compound  case  theory  remark  result
θ-CuAl$_2$ with P substituted on Al sites at the (112)[1$\bar{1}$0] symmetric tilt grain boundary  most energetically favourable site, 1 impurity atom per 0.83 nm²  r2SCAN meta-GGA  -  shortest P-Cu distance from the solute 2.32 Å; shortest P-Al distance from the solute 2.36 Å; Voronoi cell volume of the P solute 14.6 Å3
P at the coincidence interface of Cu(111) with β-Si3N4(0001)  most stable site, one solute atom per 0.50 nm², matched at 9:1 surface cells, rotated by 0°, Si3N4 strained by -0.3% and -0.3%  r2SCAN meta-GGA  an idealized interface, with no sites tried inside the Si3N4  shortest P-Cu distance from the solute 2.41 Å; Bader charge of the P solute -0.58 e; m$_{Hirshfeld}$ of the P solute 0.00 μB; Voronoi cell volume of the P solute 12.4 Å3
P at the fcc Cu Σ17(410)[001] symmetric tilt grain boundary  most energetically favourable site, 1 impurity atom per 0.79 nm²  r2SCAN meta-GGA  -  shortest P-Cu distance from the solute 2.25 Å; Bader charge of the P solute -0.56 e; Voronoi cell volume of the P solute 11.6 Å3
P at the coincidence-site-lattice (CSL) interface of Cu(111) and trigonal Ta$_2$N(0001) with Ta termination  ground-state solute site, one solute per 0.72 nm² of interface, lattice-matched at 13:9 surface cells with a 13.9° twist, Ta$_2$N strained by -1.2% and -1.2%  r2SCAN meta-GGA  an idealized interface, with no sites tried inside the Ta2N  shortest P-Cu distance from the solute 2.28 Å; shortest P-Ta distance from the solute 2.45 Å; Bader charge of the P solute -0.68 e; Voronoi cell volume of the P solute 10.7 Å3